compound	theory	remark	reaction enthalpy at 298 K [eV]
reaction MoCp(CO)2(NO)(g) + 4 H2(g) → Mo(s) + HCN(g) + 3 CO(g) + 3 CH4(g)	ωB97M(2) with measured sublimation enthalpies	the same calculation in ωB97M-V missed its lab check	-1.90